Computed values

Task: estimate the r²SCAN result for a hydroxyl's H at interstitial H (charge -1; with two electrons trapped on metals) in amorphous indium gallium zinc oxide with an atomic ratio of In:Ga:Zn = 1:3:6 (remark: such values missed their lab check, which had only other elements; a learned potential made the glass; some sites may ionize in a larger cell; some sites include a lasting rearrangement of the glass; most sites are probably less stable than at charge +1).
Answer: size of the quadrupole coupling C_Q of ²H (mean over 32 sites) 0.245 MHz, size of the quadrupole coupling C_Q of ²H (lowest of 32 sites) 0.185 MHz, size of the quadrupole coupling C_Q of ²H (highest of 32 sites) 0.302 MHz, scatter (1σ) of the size of the quadrupole coupling C_Q of ²H (over 32 sites) 0.035 MHz, size of the quadrupole coupling C_Q of ²H (mean over the 7 sites where its O is bonded to 1 Ga and 1 Zn) 0.258 MHz and size of the quadrupole coupling C_Q of ²H (mean over the 9 sites where its O is bonded to 1 Ga and 2 Zn) 0.240 MHz

Q: What does HSE06-D3(BJ)//r2SCAN+rVV10 with a ωB97M-V cluster correction give for the etch step (*O)3Si(OH) + H2O(g) + H2O(g) → (*O)2Si(OH)2 + *OH + H2O(g) (H2O breaking the Si-O back bond, with a second H2O as the proton's relay) on a-SiO2 slab carrying 1.4 free OH per nm² of surface (at the Si that starts bonded to O at 1.62, O at 1.63, O at 1.65 and O at 1.66 Å, whose 1.66 Å bond breaks, 1.45 nm² cell) (remark: not checked against measurements; one patch of a glass that a learned potential made; one site of one small amorphous model; the surface is metastable, as it has a lower form)?
A: The co-adsorption energy of both molecules before reaction (negative if bound) is -1.29 eV, the reaction energy (from the separated reactants to the separated products) is -1.71 eV, the reaction energy (from the separated reactants to the adsorbed products, before desorption) is -2.14 eV and the desorption energy of the gaseous product is 0.43 eV.

Q: What does RPBE ΔSCF on r2SCAN+rVV10 geometries give for a surface Mo atom (bonded to H and 10 Mo; level with the adsorbate-free surface's top heavy atom; one of 4 alike) beside reacted SiH3(NEt2) (split into C4H11NSi (on Mo) and 2 × H (on Mo)) on Mo(110) (clean surface) (coverage 0.89 per nm²) (remark: its lab check passed, but had no case like this; other products may be lower)?
A: The core-level Mo 3d5/2 binding energy (from the Fermi level, calibrated to one measured line) is 227.69 eV and the core-level Mo 3d5/2 binding-energy shift (relative to the substrate's own line) is -0.21 eV.

Task: estimate the RPBE result for diffusion of the Ta vacancy along the (10-12) twin boundary in WC-type TaN (remark: not checked against measurements; the defect probably lies lower away from the boundary).
Answer: migration barrier (along [1-210]) 2.33 eV, migration barrier (along [10-1-1]) 2.99 eV, migration barrier in the easiest direction minus the bulk's 0.62 eV and migration barrier in the easiest direction minus the bulk's, plus the segregation energy 0.16 eV

Task: estimate the DD-r2SCAN result for the Cd–P complex (Cd_Ga–P_N) in wurtzite GaN (in its lowest form at each charge) (remark: not checked against measurements).
Answer: lowest principal value of the elastic dipole (positive if it expands the crystal) (charge 0) 20.5 eV, middle principal value of the elastic dipole (positive if it expands the crystal) (charge 0) 30.1 eV and highest principal value of the elastic dipole (positive if it expands the crystal) (charge 0) 31.3 eV

Q: What does RPBE give for NiSi (space group Pnma, No. 62) (MnP-type structure, axes b < a < c, in uniaxial strain normal to (001), lateral lattice held) (remark: not well converged with the k-mesh, so an early peak may not be real; past the first instability in r2SCAN)?
A: The true tensile stress (at 22.5% tensile strain) is 20.2 GPa, the true tensile stress (at 23.2% tensile strain) is 20.4 GPa, the true tensile stress (at 24% tensile strain) is 20.8 GPa, the true tensile stress (at 27% tensile strain) is 23.1 GPa, the true tensile stress (at 27.8% tensile strain) is 23.6 GPa and the true tensile stress (at 28.5% tensile strain) is 24.1 GPa.

Q: What does r²SCAN give for the vacancy–H complex (V_O–H_i) in monoclinic HfO2 (space group P21/c, No. 14) (on the O site with 3 Hf neighbours at a mean 2.08 Å, net spin 0 μB at charge +3 and 1 μB at charge +2) (remark: one charge is never the lowest (negative U); the pair isn't bound at some charges; the host also self-traps holes; such energies were too low in their lab check)?
A: The vertical emission energy if radiative (hole capture at charge +2) is 1.54 eV and the vertical photoionization energy (hole release from charge +3) is 3.92 eV.

Task: estimate the r2SCAN+rVV10 result for the reaction N-Ta(NMe2)4* + N2H4 → N-Ta(NMe2)3(NHNH2)* + HNMe2 (co-reactant's ligand exchange; following N-H* + Ta(NMe2)5 → N-Ta(NMe2)4* + HNMe2; the grafted Ta is bonded to one NH of the surface) on β-Si3N4(0001) functionalized with 6.0 NH2 and 6.0 NH per square nanometer (1.50 nm² cell) (remark: not checked against measurements).
Answer: adsorption energy before reaction (negative if bound) -0.59 eV, reaction energy (from the separated reactants to the separated products) 0.39 eV, reaction energy (from the separated reactants to the separated products, at the best site found) -0.39 eV, reaction energy (from the separated reactants to the adsorbed products, before desorption) 0.20 eV and desorption energy of the gaseous product 0.19 eV

Task: estimate the r²SCAN result for Ag migration by the vacancy mechanism in rock-salt ZrN (space group Fm-3m) (path: the lowest for long-range travel, on Zr's site, paired with a vacancy of Zr) (remark: not checked against measurements).
Answer: migration barrier 3.33 eV

Q: What does HSE give for a B-on-Zn substitution in ZnTe (in the q = +1 charge state)?
A: The on-site force constant of B (in any direction) is 8.6 eV/Å².

Task: estimate the r2SCAN+rVV10 result for the band of the symmetric Hf-N stretch of N bonded to two C and Hf (mixed with the rock of CH3 bonded to N; symmetric N-C stretch of CH3 bonded to N; one mode per cell) at the reacting site after the step O-H* + Hf(NMe2)4 → O-Hf(NMe2)3* + HNMe2 on AlN(10-10), with one OH on each top Al and one H on each top N (0.9 nm² cell) (remark: the product may have lower forms).
Answer: mean length of the stretching bonds 2.057 Å

Task: estimate the r²SCAN result for an additional H atom in a-Ta50Si20N30 (in one cell, at the highest saddle of the easiest endless path, with nearby atoms Si 1.53, Ta 2.23, Ta 2.41 Å away) (remark: a learned potential made the glass).
Answer: Bader charge of H -0.63 e, rough partial volume of H 2.4 Å³ and largest displacement of a host atom (one of N) 0.22 Å

Q: What does DD-r2SCAN give for a Rh atom occupying a Ga lattice site (Rh_Ga) in CuAu-type In0.5Ga0.5As (net spin 1 μB at charge +1 and 2 μB at charge 0) (remark: the spin is unsure)?
A: The transition level above valence band (+1/0) is 0.28 eV and the transition level below conduction band (+1/0) is 0.38 eV.

Task: estimate the r2SCAN ΔSCF on r2SCAN+rVV10 geometries result for a C atom (bonded to 3 H and Al) of intact adsorbed AlMeCl2 on Ru(0001) with one hcp-bound O atom per four top-layer Ru atoms (2×2 periodicity) (coverage 0.99 per nm²) (remark: its lab check passed, but had no case like this; the hole is probably overscreened in this small cell).
Answer: core-level C 1s binding energy (from the Fermi level, calibrated to one measured line) 283.67 eV

Task: estimate the r2SCAN with half a core hole result for an O atom (neighbours Ga at 1.85 Å (which has 4 O), Ga at 1.87 Å (4 O), Ga at 2.03 Å (4 O); 2.97 Å from the defect) at an O vacancy (charge +2; the missing O was bonded to 3 Ga and 1 Zn; nearest metals Ga at 1.9 Å, Zn at 2.4 Å, Ga at 2.4 Å, Ga at 2.5 Å and Ga at 3.2 Å) in amorphous Ga-Zn mixed oxide with a molar Ga-to-Zn ratio of 5:1 (remark: such values missed their lab check; a learned potential made the glass).
Answer: shift of the onset of the O K-edge absorption (relative to the same atom without the defect) 0.32 eV and shift of the centroid of the O K-edge absorption (relative to the same atom without the defect) 0.62 eV

Task: estimate the ωB97M-V/SMD//B3LYP-D4 result for Ge–O bond scission in GeH(SiH3)2-OH, a molecular model of SiGe, via acidic hydrolysis with H3O⁺ in water (3 further explicit waters, etchant at 1 mol/L, associative path) (remark: this method missed its lab check; in ωB97M-V/SMD it lies below a neighboring minimum, so is no barrier from that side).
Answer: Gibbs energy of the first transition state relative to the separated reactants (Ge-O forms and H transfer, 25 °C) 20.5 kJ/mol

Task: estimate the r²SCAN result for an Au atom occupying a Zr lattice site (Au_Zr) in m-ZrO2 (net spin 1 μB at charge -4 and 0 μB at charge -5) (remark: it has rearranged away from the named sites; one charge is never the lowest (negative U); an unsure charge correction).
Answer: mass-weighted displacement ΔQ between the charge states (-4/-5) 4.77 amu^½ Å and largest displacement of an atom between the charge states (-4/-5) 0.38 Å

Task: estimate the RPBE result for a Si dangling bond (backed by three Si, a centre of the Pb family) near the interface of SiO2 on biaxially strained Si0.75Ge0.25(110) (in-plane lattice constant of Si) (0.9 Å into the Si0.75Ge0.25 from interface 1, total charge 0, reaction: Si• + NH3 → Si-NH2 + H) (remark: one path at one site in one model; the bonds that change differ from those named; the released atom ends up bonded, not free; not checked against measurements).
Answer: energy of the transition state relative to the neutral dangling bond alone and NH3 in the gas 1.32 eV

Task: estimate the r2SCAN+rVV10 result for an F atom (in C5HF6O2; bonded to C; one of 6 alike) of reacted hexafluoroacetylacetone (enol) (split into C5HF6O2 (on Mg) and H (on O)) on bare, unpassivated (100) MgO (coverage 0.71 per nm²) (remark: other products may be lower).
Answer: bond length F-C 1.36 Å and height above the adsorbate-free surface's top heavy atom 2.5 Å

Q: What does rev-vdW-DF2 give for Ru(cyclo[CCHCHCHCHCH])(chd) adsorbed on Al/Ru-terminated RuAl(110) (chd: 1,3-cyclohexadiene) (remark: this method missed its lab check; an adsorbate's ring lies on the surface, and has nearly left its metal)?
A: The formation energy (against Ru(s), CH4(g) and H2(g)) is 10.84 eV.

Task: estimate the HISS result for V_O defect in the interface region of HfSiO4 on Si(001) (4.0 Å into the amorphous HfSiO4 from interface 1, the upper (001) face of Si against HfSiO4, at a site bonded to 2 Hf + 1 Si, Fermi level at the VBM of Si, against O2 molecules) (remark: one site in one model; includes a wider rearrangement of the stack; a nearby site is lower; a lower state of another sort isn't counted; the defect moves or rebonds away from this site; not converged with the cell's size; a lower structure may be missing; not checked against measurements).
Answer: formation energy (charge +2) 4.16 eV

Q: What does DD-r2SCAN give for the Sc–vacancy complex (Sc_Hf–V_O) in ordered Hf0.5Zr0.5O2 (space group Pc, No. 7) (an ordered alloy, in its lowest form at each charge) (remark: the supercell may bias an open shell's anisotropy; not checked against measurements)?
A: The slope of the formation energy with tensile biaxial strain in the (001) plane (charge 0) is 38 meV/% and the slope of the formation energy with tensile strain under uniaxial stress along [100] (charge 0) is 23 meV/%.

Q: What does harmonic transition-state theory on optB88-vdW//rev-vdW-DF2 give for the SiH2Cl2* → SiHCl2* + H* step on Si-terminated NiSi2(111) at a CH2CHCH2 precoverage of 5.2 nm⁻² (1.15 nm² cell) (remark: the same calculation in rev-vdW-DF2 missed its lab check on clean surfaces' barriers; the layer has a lower arrangement that the search missed; the barrier may be too high, as the path starts above the reactants' lowest state; the surface itself rearranges; the layer rearranges into a higher form than its reference, and a lower one may exist; the search may have missed a lower arrangement of the layer)?
A: The log10 of the reaction probability per collision from the gas (300 °C, if the layer doesn't block it) is -16.7.

Q: What does HSE give for H-decorated O vacancy near the interface of amorphous HfO2 on amorphous SiO2 (interface model 2) (0.3 Å into the amorphous HfO2 from interface 1) (remark: one site in one model; shallow levels aren't counted; the passivant doesn't stay bonded at the defect)?
A: The stable charge with the Fermi level at the VBM of amorphous HfO2 is 3 e and the stable charge with the Fermi level at the CBM of amorphous HfO2 is -1 e.